Calculated properties

amorphous HfO$_{2}$ surface bearing 6.7 OH groups per nm², HfCl4 adsorbed on a full inhibitor layer of dichlorodimethylsilane (bound by SiMe2Cl2 + H* → SiC2H6Cl* + HCl; 3.3 per nm²), 1.19 nm² supercell
functional: transition-state theory on optB88-vdW//r2SCAN+rVV10
remark: not checked against measurements; one patch of a glass that a learned potential made; with estimated vibrations
Arrhenius activation energy of molecular desorption at 250 °C: 0.81 eV
150 °C rate constant for desorption as the intact molecule, as log10(k/s⁻¹): 8.6
250 °C rate constant for desorption as the intact molecule, as log10(k/s⁻¹): 10.4
350 °C rate constant for desorption as the intact molecule, as log10(k/s⁻¹): 11.7